Computed values

When Ga substituting for Ge in LaCu3Ge2 in P63/mmc (1 in 12) is calculated with HSE06, the substitution energy is 0.1 eV.